First-principles data

Si3Ge (P-4m2) with Bi on 2.08% of the Si sites (7.5×10²⁰ cm⁻³), ordered alloy, periodic array of neutral dopants, site beside 2 Si and 2 Ge, at the undoped r2SCAN lattice, site symmetry mm2, no spin-orbit coupling
functional: HSE06 on r2SCAN geometries
remark: this method missed its lab check; another form is close in energy, and other methods may prefer it
optical effective mass of the undoped host in the rigid-band approximation at the same electron concentration: 0.433 m_0
unscreened ħω_p (undoped host, rigid bands, same electron concentration): 1.55 eV

Al6Re in #63, atomic site-swapping disorder, LRO parameter 0.00, ordered = 1, random = 0, no phonons, orientation-averaged
functional: LDA + Kubo-Greenwood on PBEsol geometries
remark: not checked against measurements; the perfect host distorts too; the lattice partly rebuilt itself on relaxing; a cell changed shape, which a film might not allow; not fully relaxed
ρ0: 139 μΩ·cm

gas-phase reaction GeMe3(vinyl) → GeMe3 + vinyl
functional: a collision-limit estimate on CCSD(T)//PBE0-D3(BJ)
remark: not checked against measurements
log10(k∞,max/s⁻¹) at 200 °C: -22.1
log10(k∞,max/s⁻¹) at 300 °C: -14.9
log10(k∞,max/s⁻¹) at 400 °C: -9.9

clean (100) surface of silicon with p(2×2) ordering of buckled dimers, N atom (bonded to 2 C and Zr) of intact adsorbed ZrCp(NMe2)3, at a coverage of 0.85/nm²
functional: PBEsol ΔSCF on r2SCAN+rVV10 geometries
remark: its lab check passed, but had no case like this; partly dissociated, with a bond stretched by over 18%
N 1s binding energy (referenced to the vacuum level of the adsorbate-free surface, calibrated to one measured line): 403.32 eV

aqueous cleavage of the B-O bond of [B(OH)2F-OSiH3]⁻ (a cluster model of borosilicate glass) by acid hydrolysis with H3O⁺, 3 additional explicit water molecules, 1 M etchant, dissociative pathway
functional: PBE0-D3(BJ)/SMD//B3LYP-D4
remark: this method missed its lab check
complexation free energy at 25 °C (reactant complex minus separated reactants): -14.2 kJ mol⁻¹
Gibbs energy of the first transition state relative to the separated reactants (B-O breaks, 25 °C): 21.4 kJ/mol
ΔG(intermediate) vs. separated reactants (bond broken, site left vacant, 25 °C): -5.4 kJ mol⁻¹
G(TS2) − ΣG(isolated reactants) for the B–O bond-forming step at 25 °C: 20.0 kJ mol⁻¹
Gibbs free energy of the product complex relative to the separated reactants at 25 °C: -1.8 kJ mol⁻¹

amorphous InGaZnO4 of low density (5.53 g/cm³), In atom (neighbours O at 2.05, 2.09, 2.10, 2.16 and 2.20 Å; nearest metal Ga at 3.00 Å; 4.78 Å from the defect) at an O vacancy holding one H (charge 0; as H on metal; the missing O was bonded to 3 In and 1 Zn; nearest metals In at 1.8 Å, Zn at 2.2 Å, In at 2.5 Å, In at 2.7 Å and In at 2.8 Å)
functional: r2SCAN
remark: not checked against measurements; a learned potential made the glass; it may ionize in a larger cell; this method's Ga and In couplings were 30 to 70% too small in two measured radicals; the isotropic part lacks core polarization; this form is never the stable one in HSE06
¹¹⁵In isotropic hyperfine coupling constant: 61.1 MHz
A_min(¹¹⁵In) (hyperfine principal value of smallest magnitude): 60.4 MHz
middle eigenvalue of the In-115 hyperfine matrix (ordered by magnitude): 60.7 MHz
largest-magnitude eigenvalue of the In-115 hyperfine matrix: 62.1 MHz

pristine molybdenum (110) substrate, surface Mo atom (bonded to 10 Mo, and to O of the adsorbate; 0.1 Å above the adsorbate-free surface's top heavy atom; one of 2 alike) beside intact adsorbed MeCHO, at a coverage of 0.89/nm²
functional: RPBE ΔSCF on r2SCAN+rVV10 geometries
Mo 3d5/2 binding energy (referenced to the Fermi level, calibrated to one measured line): 227.84 eV
Mo 3d5/2 binding energy shift relative to the substrate peak: -0.06 eV

Ru impurity in a Σ5(001) twist boundary of FCC Cu, substitutional at Cu site, 3.13 solute atoms/nm²
functional: PBEsol + Landauer transport
remark: the same calculation in r2SCAN missed its lab check on pure metals' clean boundaries; what a magnetic solute adds depends strongly on the functional; the functionals differ on the solute's moment; may not be converged; its magnetic state is unsure
change in specific resistance relative to the clean grain boundary: 0.455 fΩ m²
area-normalized resistance: 0.615 fΩ m²
average reflection probability R: 40.6 %
Landauer–Büttiker conductance per unit area: 0.6599 ×10¹⁵ S/m²

bare, unpassivated (001) surface of the C54 polymorph of TiSi2, C atom (bonded to 2 H, C and Zn, and to Ti of the surface; one of 2 alike) of intact adsorbed ZnEt2, at a coverage of 0.64/nm²
functional: PBEsol ΔSCF on r2SCAN+rVV10 geometries
remark: its lab check passed, but had no case like this; the thin slab distorts; the surface is metastable, as it has a lower form
C 1s binding energy (referenced to the Fermi level, calibrated to one measured line): 284.18 eV

peroxide defect formed by hole self-trapping (charge state +2) in amorphous In-Ga-Zn-O (In:Ga:Zn = 1:3:6), within a few Å of an O site at EV, original Zn–O bond distances 1.93/2.02/2.03/2.13 Å
functional: r2SCAN
remark: a learned potential made the glass; not checked against measurements, and a related check on crystals missed; a single hole may be bound too weakly; one site in one model; includes a lasting rearrangement of the glass; a lower form of another sort isn't counted
transition level ε(+2/+1) measured down from the CBM: 1.18 eV
transition level ε(+2/+1) measured from the VBM: 0.28 eV

bare (010) surface of NiSi (space group Pnma, b < a and b < c), surface Si atom (bonded to 4 Ni and Si, and to Cl of the adsorbate; level with the adsorbate-free surface's top heavy atom; one of 2 alike) beside reacted Si2Cl6 (split into Cl4Si2 (on Ni and Si) and 2 × Cl (on Si)), at a coverage of 0.89/nm²
functional: PBEsol ΔSCF on r2SCAN+rVV10 geometries
remark: its lab check passed, but had no case like this; the thin slab distorts; the surface is metastable, as it has a lower form; other products may be lower
Si 2p3/2 binding energy (referenced to the Fermi level, calibrated to one measured line): 99.97 eV
Si 2p3/2 binding energy shift relative to the substrate peak: 0.21 eV

HfCl3(CO)⁺ + Cl + 2e⁻ channel in electron ionization of gaseous HfCl4(CO)
functional: ωB97M-V//ωB97X-D3(BJ)
remark: not checked against measurements
Eth (thermochemical, 0 K): 11.84 eV

c-indium(III) oxide, vacancy–H defect pair (Va_In–H_i), charge -1, spin 1/2, on the In site with 6 O at a mean 2.19 Å, about C1 symmetry, nucleus: In with 6 O at 2.09 to 2.21 Å, 2.18 Å from the atom with the most spin
functional: r2SCAN on HSE06 geometries
remark: this charge is never the stable one; the isotropic part lacks core polarization
isotropic hyperfine coupling constant a_iso for ¹¹⁵In: -109 MHz
b(¹¹⁵In) (A∥ = a + 2b): -3.23 MHz

bare W(110), reaction [C4H7O]* + Hf(MeCp)2Me(OMe) → Me* + [C4H7O]Hf(MeCp)2(OMe)* (Hf(MeCp)2Me(OMe) = methoxo(methyl)bis(methylcyclopentadienyl)hafnium) at a full inhibitor layer of butanal (bound by butanal → C4H7O* + ½ H2; 4.0 per nm²), less one molecule per cell,, 1.48 nm² cell, gas at 10 Pa
functional: transition-state theory on r2SCAN+rVV10
remark: not checked against measurements; from a constrained structure, not a true saddle; with estimated vibrations
log10 of the prefactor of the reaction from the adsorbed state in s⁻¹ at 250 °C: 9.7
log k (base 10, k in s⁻¹) for the surface reaction from the adsorbed state at 250 °C: 0.7

SiO2/Si(110) interface, O atom (bonded to 2 Si at 1.62 to 1.64 Å with an angle of 135°; 3.3 Å from the defect's centre; 0.5 Å into the amorphous SiO2 from the interface) at a Si dangling bond (backed by three Si, a centre of the Pb family) (charge +1; 1.3 Å into the Si from the interface) in a stack
functional: HSE06 ΔSCF
remark: atoms' shifts narrowly missed their lab check; one small model of the interface
ΔEB(O 1s) relative to the same atom in the defect-free system: 0.46 eV

HF2⁻ pathway for Si–O cleavage of the SiO_xN_y model cluster Si(NHSiH3)2(OH)-OSiH3 in water, associative attack at 1 molar etchant, with 3 more water molecules included explicitly
functional: ωB97M-V/SMD//B3LYP-D4
remark: this method missed its lab check; the change with temperature is unreliable
Gibbs energy of activation at 80 °C taken as the largest increase from the reactants or any preceding minimum: 57.7 kJ mol⁻¹
log10 k (Eyring, per bond, k in s⁻¹, 80 °C, 1 M etchant): 4.3